Relaxed structures from a DFT study of the reaction O-H* + SiI4 → O-SiI3* + HI (first ligand exchange) on hydroxylated α-Al2O3(0001), with 15.3 bridging OH per nm²

They can include metastable forms, forms that only their symmetry keeps from distorting, and reference structures, such as a clean host or a free molecule. Many lattices were held, and may come from another functional. Learned potentials proposed many of the starting structures, and made any amorphous part.

A slab (49 Al, 21 H, 4 I, 84 O and 1 Si atoms), relaxed in r2SCAN+rVV10 with the first 35 atoms held:
159
Lattice="12.5758 0 0 -6.2879 10.891 0 0 0 25" pbc="T T F"
Al 0.001 0 6
Al 8.085 1.556 6
Al 3.594 3.112 6
Al -0.897 4.668 6
Al 7.187 6.224 6
Al 2.696 7.78 6
Al -1.796 9.335 6
O 11.002 0.59 6.137
O 1.299 1.069 6.137
O 3.871 1.453 6.137
O 6.511 2.146 6.137
O 9.383 2.625 6.137
O -0.621 3.009 6.137
O 2.019 3.702 6.137
O 4.892 4.181 6.137
O 7.464 4.565 6.137
O -2.472 5.258 6.137
O 0.401 5.737 6.137
O 2.972 6.121 6.137
O 5.612 6.814 6.137
O -4.091 7.293 6.137
O -1.519 7.677 6.137
O 1.121 8.369 6.137
O 3.994 8.848 6.137
O 6.565 9.233 6.137
O -3.37 9.925 6.137
O -0.498 10.404 6.137
O 2.074 10.789 6.137
Al 5.391 1.038 7.002
Al 0.899 2.594 7.002
Al 8.984 4.149 7.002
Al 4.492 5.705 7.002
Al 0.001 7.261 7.002
Al -4.491 8.817 7.002
Al 3.594 10.373 7.002
Al 2.696 0.519 7.279
Al 10.78 2.075 7.279
Al 6.288 3.631 7.278
Al 1.797 5.187 7.278
Al -2.694 6.742 7.278
Al 5.39 8.298 7.278
Al 0.899 9.854 7.278
O 4.275 0.067 8.278
O 6.788 0.56 8.277
O 9.599 0.932 8.278
O -0.215 1.622 8.28
O 2.296 2.115 8.278
O 5.107 2.488 8.278
O 7.869 3.178 8.279
O 10.381 3.67 8.277
O 0.616 4.042 8.278
O 3.377 4.733 8.279
O 5.889 5.226 8.276
O 8.7 5.599 8.277
O -1.114 6.289 8.277
O 1.398 6.781 8.273
O 4.209 7.155 8.276
O 6.971 7.845 8.278
O -3.094 8.339 8.276
O -0.283 8.711 8.275
O 2.48 9.403 8.276
O 4.992 9.895 8.276
O -4.773 10.268 8.277
Al -0.897 4.666 9.149
Al 7.187 6.222 9.149
Al 2.695 7.779 9.145
Al -1.794 9.334 9.148
Al -6.286 10.889 9.149
Al 8.086 1.555 9.15
Al 3.595 3.11 9.151
Al 5.388 1.038 9.606
Al 0.896 2.594 9.608
Al 8.98 4.149 9.606
Al 4.488 5.705 9.606
Al -0.002 7.261 9.605
Al -4.492 8.818 9.606
Al 3.591 10.374 9.607
O 8.36 0.121 10.46
O 11.186 0.477 10.467
O 1.112 0.965 10.465
O 3.87 1.679 10.463
O 6.694 2.034 10.465
O 9.195 2.519 10.463
O -0.623 3.231 10.463
O 2.203 3.589 10.468
O 4.704 4.077 10.464
O 7.462 4.789 10.459
O -2.288 5.143 10.463
O 0.211 5.629 10.457
O 2.97 6.344 10.456
O 5.797 6.7 10.463
O 8.298 7.187 10.461
O -1.523 7.9 10.454
O 1.309 8.26 10.451
O 3.807 8.743 10.459
O 6.565 9.457 10.457
O -3.185 9.813 10.465
O -0.687 10.299 10.459
Al 2.699 0.518 11.383
Al 10.779 2.071 11.386
Al 6.289 3.629 11.384
Al 1.795 5.186 11.383
Al -2.693 6.74 11.379
Al 5.392 8.296 11.378
Al 0.898 9.85 11.379
Al 12.557 0.019 11.717
Al 8.059 1.572 11.718
Al 3.571 3.135 11.719
Al -0.921 4.687 11.716
Al 7.166 6.243 11.716
Al 2.674 7.799 11.709
Al -1.818 9.354 11.716
O -0.273 8.872 12.54
O 6.932 0.44 12.599
H 4.833 0.591 12.649
O 9.6 1.1 12.568
O -0.425 1.537 12.632
O 2.452 1.997 12.61
O 5.111 2.664 12.572
O 7.663 3.095 12.624
O -2.043 3.552 12.607
H 8.42 3.708 12.641
O 0.619 4.215 12.57
O 3.166 4.657 12.628
O 6.051 5.107 12.611
H 3.912 5.284 12.647
O 8.708 5.767 12.561
O -1.32 6.21 12.62
O 1.531 6.673 12.573
H -0.564 6.825 12.629
O 4.214 7.321 12.556
O 6.763 7.764 12.622
O -2.94 8.22 12.605
H 7.519 8.378 12.643
O 2.267 9.314 12.623
O 5.149 9.772 12.6
O -4.764 10.434 12.562
O -2.216 10.873 12.63
H 0.328 2.154 12.654
H 3.017 9.934 12.656
H 7.299 0.158 13.443
H 2.867 1.701 13.426
H -1.637 3.27 13.431
H 6.481 4.81 13.419
H 1.876 6.433 13.438
H -2.529 7.924 13.422
H 5.555 9.458 13.414
H 9.739 1.391 13.471
H 5.264 2.96 13.471
H 0.779 4.501 13.47
H 8.877 6.031 13.466
H 4.372 7.573 13.468
H -0.077 9.084 13.455
H -4.592 10.695 13.467
I 3.915 10.114 15.938
I 2.767 6.304 15.989
I 0.038 9.257 16.193
Si 2.288 8.547 16.841
I 2.414 8.515 19.275

A slab (49 Al, 21 H, 4 I, 84 O and 1 Si atoms), relaxed in r2SCAN+rVV10 with the first 35 atoms held:
159
Lattice="12.5758 0 0 -6.2879 10.891 0 0 0 25" pbc="T T F"
Al 0.001 0 6
Al 8.085 1.556 6
Al 3.594 3.112 6
Al -0.897 4.668 6
Al 7.187 6.224 6
Al 2.696 7.78 6
Al -1.796 9.335 6
O 11.002 0.59 6.137
O 1.299 1.069 6.137
O 3.871 1.453 6.137
O 6.511 2.146 6.137
O 9.383 2.625 6.137
O -0.621 3.009 6.137
O 2.019 3.702 6.137
O 4.892 4.181 6.137
O 7.464 4.565 6.137
O -2.472 5.258 6.137
O 0.401 5.737 6.137
O 2.972 6.121 6.137
O 5.612 6.814 6.137
O -4.091 7.293 6.137
O -1.519 7.677 6.137
O 1.121 8.369 6.137
O 3.994 8.848 6.137
O 6.565 9.233 6.137
O -3.37 9.925 6.137
O -0.498 10.404 6.137
O 2.074 10.789 6.137
Al 5.391 1.038 7.002
Al 0.899 2.594 7.002
Al 8.984 4.149 7.002
Al 4.492 5.705 7.002
Al 0.001 7.261 7.002
Al -4.491 8.817 7.002
Al 3.594 10.373 7.002
Al 2.696 0.519 7.278
Al 10.78 2.075 7.279
Al 6.289 3.631 7.278
Al 1.797 5.187 7.278
Al -2.694 6.743 7.278
Al 5.39 8.298 7.279
Al 0.899 9.855 7.278
O 4.276 0.066 8.277
O 6.788 0.559 8.277
O 9.599 0.932 8.279
O -0.216 1.622 8.279
O 2.295 2.115 8.275
O 5.108 2.487 8.276
O 7.869 3.178 8.279
O 10.38 3.671 8.277
O 0.615 4.044 8.276
O 3.377 4.734 8.277
O 5.889 5.226 8.275
O 8.7 5.6 8.278
O -1.115 6.29 8.278
O 1.397 6.783 8.276
O 4.209 7.156 8.276
O 6.971 7.846 8.278
O -3.093 8.338 8.276
O -0.282 8.711 8.277
O 2.479 9.402 8.279
O 4.991 9.895 8.277
O -4.774 10.267 8.277
Al 0.002 -0.001 9.15
Al 3.595 3.11 9.146
Al -0.897 4.667 9.149
Al 7.187 6.222 9.149
Al 2.696 7.778 9.149
Al -1.795 9.334 9.148
Al 8.086 1.555 9.151
Al 5.389 1.039 9.606
Al 0.895 2.594 9.606
Al 8.979 4.151 9.607
Al 4.489 5.706 9.606
Al -0.002 7.262 9.606
Al -4.493 8.817 9.606
Al 3.591 10.374 9.608
O 8.361 0.122 10.463
O 11.187 0.478 10.467
O 1.11 0.964 10.462
O 3.867 1.676 10.453
O 6.696 2.034 10.465
O 9.195 2.521 10.465
O -0.624 3.233 10.46
O 2.203 3.59 10.461
O 4.703 4.075 10.457
O 7.461 4.788 10.461
O -2.289 5.145 10.465
O 0.211 5.631 10.459
O 2.969 6.344 10.455
O 5.8 6.703 10.456
O 8.299 7.187 10.462
O -1.52 7.901 10.459
O 1.306 8.259 10.464
O 3.805 8.743 10.461
O 6.564 9.458 10.459
O -3.185 9.812 10.461
O -0.684 10.299 10.461
Al 2.697 0.516 11.379
Al 10.781 2.074 11.383
Al 6.286 3.629 11.386
Al 1.797 5.185 11.38
Al -2.694 6.741 11.384
Al 5.392 8.297 11.378
Al 0.9 9.852 11.384
Al 12.555 0.019 11.719
Al 8.063 1.578 11.719
Al 3.57 3.131 11.71
Al -0.92 4.689 11.716
Al 7.164 6.243 11.715
Al 2.674 7.797 11.717
Al -1.819 9.356 11.714
O 4.222 7.318 12.543
O 6.945 0.44 12.609
H 4.818 0.607 12.643
O 9.605 1.103 12.567
O -0.418 1.543 12.629
O 2.449 1.994 12.597
H 0.338 2.158 12.632
O 5.109 2.652 12.554
O 7.656 3.098 12.631
O -2.04 3.554 12.609
O 0.622 4.213 12.557
O 3.17 4.65 12.623
O 6.028 5.115 12.589
H 3.926 5.265 12.635
O 8.704 5.767 12.565
O -1.321 6.21 12.624
O 1.543 6.664 12.59
H -0.565 6.824 12.644
O 6.761 7.763 12.623
O -2.941 8.222 12.605
H 7.516 8.379 12.646
O -0.279 8.884 12.566
O 2.274 9.316 12.63
O 5.142 9.777 12.603
H 3.032 9.928 12.649
O -4.766 10.433 12.562
O -2.22 10.877 12.62
H 8.405 3.72 12.651
H 7.356 0.147 13.428
H 2.854 1.714 13.423
H -1.627 3.268 13.429
H 6.374 4.845 13.444
H 1.912 6.387 13.434
H -2.537 7.935 13.429
H 5.537 9.479 13.427
H 9.768 1.384 13.469
H 5.259 2.91 13.466
H 0.795 4.468 13.465
H 8.865 6.039 13.469
H 4.417 7.505 13.461
H -0.136 9.181 13.465
H -4.588 10.695 13.466
I 1.649 3.06 15.946
I 3.023 6.804 16.048
I 5.584 3.718 16.136
Si 3.382 4.521 16.838
I 3.295 4.507 19.274

A slab (49 Al, 21 H, 4 I, 84 O and 1 Si atoms), relaxed in r2SCAN+rVV10 with the first 35 atoms held:
159
Lattice="12.5758 0 0 -6.2879 10.891 0 0 0 25" pbc="T T F"
Al 0.001 0 6
Al 8.085 1.556 6
Al 3.594 3.112 6
Al -0.897 4.668 6
Al 7.187 6.224 6
Al 2.696 7.78 6
Al -1.796 9.335 6
O 11.002 0.59 6.137
O 1.299 1.069 6.137
O 3.871 1.453 6.137
O 6.511 2.146 6.137
O 9.383 2.625 6.137
O -0.621 3.009 6.137
O 2.019 3.702 6.137
O 4.892 4.181 6.137
O 7.464 4.565 6.137
O -2.472 5.258 6.137
O 0.401 5.737 6.137
O 2.972 6.121 6.137
O 5.612 6.814 6.137
O -4.091 7.293 6.137
O -1.519 7.677 6.137
O 1.121 8.369 6.137
O 3.994 8.848 6.137
O 6.565 9.233 6.137
O -3.37 9.925 6.137
O -0.498 10.404 6.137
O 2.074 10.788 6.137
Al 5.39 1.038 7.002
Al 0.899 2.594 7.002
Al 8.984 4.149 7.002
Al 4.492 5.705 7.002
Al 0.001 7.261 7.002
Al -4.49 8.817 7.002
Al 3.594 10.373 7.002
Al 2.696 0.519 7.279
Al 10.78 2.075 7.279
Al 6.289 3.631 7.278
Al 1.798 5.187 7.278
Al -2.694 6.742 7.278
Al 5.39 8.298 7.279
Al 0.899 9.854 7.278
O 4.276 0.067 8.279
O 6.788 0.56 8.278
O 9.599 0.932 8.278
O -0.215 1.622 8.278
O 2.297 2.115 8.277
O 5.108 2.488 8.279
O 7.869 3.178 8.279
O 10.38 3.671 8.275
O 0.617 4.043 8.276
O 3.378 4.734 8.279
O 5.889 5.227 8.277
O 8.699 5.599 8.277
O -1.114 6.29 8.277
O 1.398 6.782 8.275
O 4.209 7.155 8.278
O 6.97 7.846 8.278
O -3.094 8.339 8.276
O -0.283 8.712 8.276
O 2.48 9.402 8.278
O 4.991 9.894 8.277
O -4.774 10.267 8.277
Al -0.896 4.666 9.147
Al 7.187 6.223 9.149
Al 2.696 7.778 9.148
Al -1.795 9.334 9.149
Al -6.286 10.89 9.149
Al 8.086 1.555 9.151
Al 3.595 3.111 9.151
Al 5.388 1.038 9.608
Al 0.897 2.594 9.607
Al 8.98 4.15 9.606
Al 4.488 5.706 9.607
Al -0.002 7.262 9.605
Al -4.493 8.818 9.607
Al 3.591 10.373 9.607
O 8.36 0.122 10.46
O 11.188 0.477 10.463
O 1.113 0.964 10.463
O 3.871 1.678 10.463
O 6.695 2.034 10.468
O 9.195 2.52 10.463
O -0.624 3.232 10.454
O 2.205 3.589 10.465
O 4.704 4.077 10.464
O 7.461 4.788 10.46
O -2.288 5.145 10.462
O 0.212 5.631 10.458
O 2.97 6.344 10.46
O 5.796 6.701 10.465
O 8.296 7.187 10.458
O -1.522 7.9 10.455
O 1.309 8.259 10.457
O 3.807 8.743 10.463
O 6.564 9.457 10.46
O -3.185 9.815 10.464
O -0.686 10.299 10.462
Al 2.698 0.518 11.384
Al 10.782 2.072 11.379
Al 6.289 3.63 11.384
Al 1.795 5.185 11.385
Al -2.694 6.741 11.379
Al 5.391 8.297 11.383
Al 0.9 9.852 11.38
Al 12.555 0.02 11.717
Al 8.064 1.575 11.721
Al 3.571 3.134 11.719
Al -0.921 4.687 11.712
Al 7.164 6.244 11.715
Al 2.674 7.799 11.714
Al -1.818 9.353 11.716
O -0.271 8.874 12.545
O 6.938 0.441 12.606
H 4.829 0.592 12.649
O 9.606 1.096 12.561
O -0.424 1.541 12.623
O 2.452 1.997 12.608
H 0.329 2.159 12.645
O 5.113 2.659 12.568
O 7.666 3.099 12.63
O -2.043 3.549 12.598
H 8.422 3.715 12.635
O 0.619 4.208 12.554
O 3.166 4.654 12.63
O 6.044 5.109 12.608
O 8.706 5.769 12.558
O -1.322 6.207 12.625
O 1.538 6.671 12.589
H -0.566 6.822 12.637
O 4.213 7.322 12.564
O 6.764 7.765 12.623
O -2.947 8.22 12.593
H 7.52 8.379 12.642
O 2.271 9.318 12.623
O 5.145 9.776 12.607
H 3.025 9.935 12.646
O -4.767 10.435 12.565
O -2.217 10.872 12.632
H 3.914 5.277 12.651
H 7.333 0.143 13.43
H 2.86 1.705 13.428
H -1.634 3.263 13.42
H 6.456 4.824 13.428
H 1.893 6.4 13.44
H -2.566 7.941 13.432
H 5.551 9.485 13.428
H 9.785 1.351 13.467
H 5.276 2.937 13.47
H 0.77 4.47 13.465
H 8.871 6.042 13.462
H 4.373 7.592 13.469
H -0.085 9.073 13.463
H -4.602 10.7 13.47
I 9.712 4.668 15.937
I 1.071 5.333 16.125
I -1.504 8.414 16.057
Si -1.132 6.127 16.835
I -1.211 6.1 19.271

A slab (49 Al, 21 H, 4 I, 84 O and 1 Si atoms), relaxed in r2SCAN+rVV10 with the first 35 atoms held:
159
Lattice="12.5758 0 0 -6.2879 10.891 0 0 0 25" pbc="T T F"
Al 0.001 0 6
Al 8.085 1.556 6
Al 3.594 3.112 6
Al -0.897 4.668 6
Al 7.187 6.224 6
Al 2.696 7.78 6
Al -1.796 9.335 6
O 11.002 0.59 6.137
O 1.299 1.069 6.137
O 3.871 1.453 6.137
O 6.511 2.146 6.137
O 9.383 2.625 6.137
O -0.621 3.009 6.137
O 2.019 3.702 6.137
O 4.892 4.181 6.137
O 7.464 4.565 6.137
O -2.472 5.258 6.137
O 0.401 5.737 6.137
O 2.972 6.121 6.137
O 5.612 6.814 6.137
O -4.091 7.293 6.137
O -1.519 7.677 6.137
O 1.121 8.369 6.137
O 3.994 8.848 6.137
O 6.565 9.233 6.137
O -3.37 9.925 6.137
O -0.498 10.404 6.137
O 2.074 10.789 6.137
Al 5.391 1.038 7.002
Al 0.899 2.594 7.002
Al 8.984 4.149 7.002
Al 4.492 5.705 7.002
Al 0.001 7.261 7.002
Al -4.491 8.817 7.002
Al 3.594 10.373 7.002
Al 2.696 0.519 7.278
Al 10.78 2.075 7.279
Al 6.289 3.631 7.277
Al 1.798 5.187 7.278
Al -2.694 6.742 7.279
Al 5.39 8.298 7.278
Al 0.899 9.854 7.278
O 4.276 0.066 8.279
O 6.788 0.559 8.276
O 9.599 0.932 8.277
O -0.216 1.622 8.278
O 2.296 2.114 8.274
O 5.107 2.487 8.276
O 7.87 3.178 8.278
O 10.381 3.672 8.276
O 0.616 4.044 8.276
O 3.378 4.735 8.276
O 5.89 5.228 8.275
O 8.701 5.6 8.277
O -1.114 6.29 8.279
O 1.398 6.783 8.275
O 4.209 7.155 8.277
O 6.971 7.846 8.28
O -3.094 8.338 8.278
O -0.283 8.711 8.277
O 2.479 9.402 8.278
O 4.991 9.894 8.276
O -4.774 10.266 8.278
Al 0.001 -0.001 9.149
Al 8.086 1.555 9.149
Al 3.594 3.111 9.146
Al -0.895 4.666 9.15
Al 7.188 6.222 9.149
Al 2.696 7.779 9.147
Al -1.795 9.334 9.151
Al 5.387 1.038 9.606
Al 0.897 2.594 9.606
Al 8.983 4.151 9.606
Al 4.489 5.706 9.605
Al -0.003 7.262 9.606
Al -4.493 8.818 9.608
Al 3.59 10.373 9.606
O 8.36 0.122 10.46
O 11.187 0.477 10.464
O 1.111 0.962 10.46
O 3.868 1.676 10.456
O 6.697 2.033 10.461
O 9.197 2.52 10.462
O -0.624 3.232 10.456
O 2.208 3.592 10.456
O 4.705 4.076 10.456
O 7.464 4.79 10.456
O -2.286 5.146 10.466
O 0.212 5.631 10.46
O 2.97 6.345 10.456
O 5.797 6.702 10.465
O 8.298 7.188 10.466
O -1.52 7.902 10.462
O 1.305 8.259 10.461
O 3.805 8.743 10.46
O 6.564 9.455 10.463
O -3.186 9.813 10.467
O -0.686 10.3 10.464
Al 2.695 0.519 11.383
Al 10.781 2.073 11.381
Al 6.29 3.628 11.375
Al 1.798 5.184 11.38
Al -2.691 6.741 11.383
Al 5.388 8.296 11.384
Al 0.899 9.853 11.383
Al 12.554 0.019 11.716
Al 8.064 1.577 11.717
Al 3.573 3.133 11.711
Al -0.918 4.687 11.718
Al 7.166 6.242 11.717
Al 2.669 7.798 11.712
Al -1.819 9.358 11.72
O 5.116 2.653 12.549
O 0.627 4.205 12.546
O 6.941 0.442 12.607
H 4.818 0.61 12.643
O 9.605 1.099 12.562
O -0.422 1.541 12.622
O 2.438 2.004 12.587
H 0.334 2.156 12.633
O 7.662 3.097 12.622
O -2.039 3.552 12.609
H 8.417 3.712 12.643
O 3.17 4.65 12.626
O 6.043 5.104 12.594
O 8.709 5.766 12.562
O -1.318 6.209 12.628
O 1.543 6.666 12.593
H -0.559 6.82 12.642
O 4.209 7.325 12.559
O 6.761 7.759 12.634
O -2.939 8.22 12.609
O -0.277 8.881 12.565
O 2.271 9.319 12.623
O 5.143 9.775 12.607
H 3.025 9.935 12.643
O -4.769 10.436 12.566
O -2.221 10.88 12.63
H 3.922 5.27 12.65
H 7.516 8.375 12.653
H 7.347 0.155 13.429
H 2.806 1.75 13.438
H -1.629 3.257 13.426
H 6.437 4.798 13.416
H 1.911 6.386 13.437
H -2.53 7.926 13.428
H 5.547 9.486 13.43
H 9.771 1.365 13.467
H 5.279 2.896 13.461
H 0.826 4.421 13.459
H 8.878 6.02 13.469
H 4.34 7.609 13.465
H -0.105 9.146 13.469
H -4.605 10.714 13.468
I 5.1 6.024 15.896
I 3.933 2.216 16.053
I 1.209 5.173 16.128
Si 3.453 4.489 16.82
I 3.554 4.53 19.255

A slab (49 Al, 20 H, 3 I, 84 O and 1 Si atoms), relaxed in r2SCAN+rVV10 with the first 35 atoms held:
157
Lattice="12.5758 0 0 -6.2879 10.891 0 0 0 25" pbc="T T F"
Al 0.001 0 6
Al 8.085 1.556 6
Al 3.594 3.112 6
Al -0.897 4.668 6
Al 7.187 6.224 6
Al 2.696 7.78 6
Al -1.796 9.335 6
O 11.002 0.59 6.137
O 1.299 1.069 6.137
O 3.871 1.453 6.137
O 6.511 2.146 6.137
O 9.383 2.625 6.137
O -0.621 3.009 6.137
O 2.019 3.702 6.137
O 4.892 4.181 6.137
O 7.464 4.565 6.137
O -2.472 5.258 6.137
O 0.401 5.737 6.137
O 2.972 6.121 6.137
O 5.612 6.814 6.137
O -4.091 7.293 6.137
O -1.519 7.677 6.137
O 1.121 8.369 6.137
O 3.994 8.848 6.137
O 6.565 9.233 6.137
O -3.37 9.925 6.137
O -0.498 10.404 6.137
O 2.074 10.789 6.137
Al 5.391 1.038 7.002
Al 0.899 2.594 7.002
Al 8.984 4.149 7.002
Al 4.492 5.705 7.002
Al 0.001 7.261 7.002
Al -4.491 8.817 7.002
Al 3.594 10.373 7.002
Al 2.696 0.517 7.274
Al 10.778 2.075 7.277
Al 6.291 3.631 7.277
Al 1.797 5.189 7.278
Al -2.694 6.743 7.279
Al 5.39 8.298 7.281
Al 0.9 9.856 7.279
O 4.278 0.067 8.273
O 6.79 0.563 8.274
O 9.6 0.933 8.275
O -0.215 1.62 8.277
O 2.298 2.109 8.266
O 5.11 2.487 8.272
O 7.871 3.18 8.278
O 10.382 3.671 8.273
O 0.616 4.045 8.276
O 3.374 4.739 8.287
O 5.889 5.227 8.271
O 8.702 5.601 8.276
O -1.109 6.29 8.28
O 1.401 6.786 8.287
O 4.199 7.15 8.293
O 6.97 7.846 8.275
O -3.092 8.34 8.272
O -0.276 8.711 8.281
O 2.473 9.403 8.286
O 4.988 9.892 8.275
O -4.775 10.266 8.273
Al 3.599 3.1 9.137
Al -0.899 4.664 9.147
Al 7.186 6.222 9.148
Al -1.794 9.337 9.145
Al 6.288 10.884 9.149
Al 8.09 1.559 9.151
Al 2.691 7.789 9.173
Al 5.397 1.039 9.605
Al 0.888 2.576 9.592
Al 8.984 4.154 9.607
Al 4.489 5.708 9.612
Al -0.001 7.269 9.61
Al -4.491 8.819 9.604
Al 3.591 10.376 9.611
O 2.216 3.554 10.424
O 5.802 6.7 10.449
O 8.361 0.131 10.457
O 11.19 0.483 10.46
O 1.113 0.959 10.457
O 3.878 1.674 10.456
O 6.701 2.04 10.462
O 9.204 2.527 10.463
O -0.617 3.242 10.451
O 4.711 4.072 10.451
O 7.466 4.793 10.457
O -2.278 5.151 10.458
O 0.235 5.647 10.474
O 2.933 6.347 10.512
O 8.299 7.19 10.455
O -1.524 7.905 10.45
O 1.302 8.24 10.513
O 3.799 8.738 10.459
O 6.563 9.458 10.451
O -3.184 9.818 10.454
O -0.68 10.302 10.451
Al 1.815 5.101 11.301
Al 2.697 0.52 11.381
Al 10.791 2.084 11.387
Al 6.299 3.636 11.386
Al -2.7 6.75 11.379
Al 5.398 8.3 11.374
Al 0.902 9.87 11.389
Al 12.555 0.017 11.719
Al 8.071 1.587 11.721
Al 3.596 3.122 11.705
Al -0.914 4.708 11.721
Al 7.167 6.249 11.716
Al -1.821 9.363 11.705
Al 2.682 7.812 11.777
O 0.654 4.297 12.509
O 3.159 4.669 12.545
O 4.255 7.313 12.513
O -0.275 8.898 12.542
O 6.935 0.46 12.6
H 4.823 0.607 12.645
O 9.615 1.117 12.562
O -0.41 1.547 12.616
O 2.439 2.019 12.588
H 0.367 2.132 12.625
O 5.12 2.666 12.568
O 7.667 3.108 12.62
O -2.018 3.569 12.608
H 8.416 3.731 12.647
O 6.039 5.117 12.595
H 3.897 5.302 12.588
O 8.71 5.772 12.557
O -1.327 6.232 12.602
H -0.622 6.899 12.629
O 6.768 7.772 12.61
O -2.942 8.233 12.596
H 7.522 8.386 12.641
O 2.287 9.368 12.608
O 5.131 9.783 12.579
H 3.04 9.986 12.629
O -4.762 10.442 12.552
O -2.221 10.884 12.614
O 1.663 6.839 13.049
H 7.299 0.177 13.444
H 2.796 1.75 13.439
H -1.641 3.294 13.449
H 0.927 4.283 13.43
H 6.412 4.846 13.439
H 4.477 7.448 13.438
H -2.564 7.97 13.442
H 9.778 1.348 13.477
H 5.28 2.919 13.477
H 8.888 6.021 13.465
H -0.185 9.163 13.461
H 5.424 9.503 13.451
H -4.583 10.645 13.47
Si 1.672 6.864 14.63
I 1.872 4.642 15.732
I -0.371 7.789 15.717
I 3.479 8.175 15.735

A slab (49 Al, 20 H, 3 I, 84 O and 1 Si atoms), relaxed in r2SCAN+rVV10 with the first 35 atoms held:
157
Lattice="12.5758 0 0 -6.2879 10.891 0 0 0 25" pbc="T T F"
Al 0.001 0 6
Al 8.085 1.556 6
Al 3.594 3.112 6
Al -0.897 4.668 6
Al 7.187 6.224 6
Al 2.696 7.78 6
Al -1.796 9.335 6
O 11.002 0.59 6.137
O 1.299 1.069 6.137
O 3.871 1.453 6.137
O 6.511 2.146 6.137
O 9.383 2.625 6.137
O -0.621 3.009 6.137
O 2.019 3.702 6.137
O 4.892 4.181 6.137
O 7.464 4.565 6.137
O -2.472 5.258 6.137
O 0.401 5.737 6.137
O 2.972 6.121 6.137
O 5.612 6.814 6.137
O -4.091 7.293 6.137
O -1.519 7.677 6.137
O 1.121 8.369 6.137
O 3.994 8.848 6.137
O 6.565 9.233 6.137
O -3.37 9.925 6.137
O -0.498 10.404 6.137
O 2.074 10.789 6.137
Al 5.391 1.038 7.002
Al 0.899 2.594 7.002
Al 8.984 4.149 7.002
Al 4.492 5.705 7.002
Al 0.001 7.261 7.002
Al -4.491 8.817 7.002
Al 3.594 10.373 7.002
Al 2.696 0.518 7.275
Al 10.778 2.075 7.277
Al 6.29 3.631 7.278
Al 1.798 5.189 7.278
Al -2.694 6.743 7.278
Al 5.39 8.298 7.281
Al 0.9 9.856 7.279
O 4.279 0.067 8.275
O 6.79 0.562 8.275
O 9.6 0.933 8.275
O -0.215 1.621 8.276
O 2.298 2.109 8.266
O 5.11 2.487 8.273
O 7.871 3.18 8.278
O 10.381 3.671 8.272
O 0.617 4.046 8.276
O 3.374 4.738 8.287
O 5.888 5.226 8.272
O 8.701 5.601 8.275
O -1.109 6.29 8.28
O 1.402 6.786 8.287
O 4.199 7.149 8.292
O 6.97 7.846 8.274
O -3.091 8.34 8.272
O -0.276 8.711 8.281
O 2.473 9.403 8.285
O 4.988 9.893 8.275
O -4.774 10.267 8.273
Al 3.6 3.1 9.138
Al -0.9 4.663 9.146
Al 7.186 6.223 9.147
Al -1.794 9.337 9.146
Al 6.288 10.884 9.149
Al 8.09 1.559 9.153
Al 2.691 7.789 9.172
Al 5.398 1.037 9.607
Al 0.887 2.576 9.592
Al 8.982 4.154 9.608
Al 4.489 5.708 9.613
Al -0.001 7.269 9.609
Al -4.491 8.82 9.603
Al 3.59 10.377 9.611
O -0.618 3.243 10.449
O 2.216 3.553 10.425
O 5.803 6.703 10.447
O 6.565 9.46 10.45
O 8.36 0.131 10.455
O 11.189 0.484 10.461
O 1.114 0.96 10.456
O 3.879 1.673 10.458
O 6.699 2.04 10.464
O 9.203 2.528 10.464
O 4.707 4.074 10.456
O 7.464 4.793 10.457
O -2.278 5.153 10.456
O 0.235 5.648 10.473
O 2.934 6.343 10.515
O 8.299 7.19 10.453
O -1.524 7.906 10.451
O 1.301 8.237 10.513
O 3.801 8.737 10.454
O -3.183 9.818 10.455
O -0.679 10.299 10.455
Al 1.815 5.099 11.3
Al 2.698 0.518 11.381
Al 10.79 2.087 11.388
Al 6.297 3.636 11.388
Al -2.701 6.751 11.375
Al 5.4 8.307 11.371
Al 0.903 9.866 11.392
Al 12.556 0.023 11.719
Al 8.068 1.584 11.724
Al 3.593 3.118 11.709
Al -0.915 4.712 11.718
Al 7.166 6.249 11.714
Al -1.818 9.362 11.709
Al 2.684 7.81 11.776
O 0.657 4.28 12.497
O 4.258 7.334 12.507
O 6.935 0.454 12.6
H 4.826 0.603 12.646
O 9.615 1.12 12.561
O -0.411 1.553 12.615
O 2.441 2.012 12.591
H 0.362 2.143 12.626
O 5.118 2.667 12.571
O 7.664 3.108 12.622
O -2.019 3.575 12.607
H 8.413 3.729 12.648
O 3.145 4.659 12.565
O 6.032 5.122 12.59
H 3.891 5.282 12.608
O 8.709 5.771 12.553
O -1.326 6.241 12.598
H -0.623 6.911 12.623
O 6.771 7.773 12.608
O -2.952 8.235 12.59
H 7.527 8.385 12.639
O -0.281 8.887 12.559
O 2.3 9.37 12.59
O 5.137 9.789 12.583
H 3.05 9.99 12.612
O -4.763 10.442 12.553
O -2.22 10.882 12.616
O 1.663 6.841 13.05
H 2.807 1.735 13.436
H -1.639 3.306 13.449
H 0.891 4.325 13.426
H 6.383 4.862 13.447
H 4.509 7.363 13.432
H -2.589 7.968 13.439
H 5.452 9.495 13.442
H 7.283 0.168 13.451
H 9.778 1.343 13.478
H 5.28 2.92 13.481
H 8.889 6.006 13.464
H -0.167 9.178 13.47
H -4.588 10.654 13.47
Si 1.694 6.853 14.632
I 0.139 5.25 15.717
I 3.867 6.307 15.717
I 1.069 8.997 15.749
